First-principles data

Compound; Space group; Case; Functional; Remark; Hole mass (harmonic mean over directions) [m_e]
La₂S₇Zr₂; Fd-3m; -; SG4; doubtful; 0.323
C₁₂H₈O₂S; C2/c; under 0.5 GPa pressure; rVV10; -; 2.706
F₆InSb; R-3; constrained to the InAsF₆ lattice; DFT-r2SCAN; doubtful; 4.816
Ba₂MoO₅; I4mm; -; DFT-HSE06; doubtful; 3.801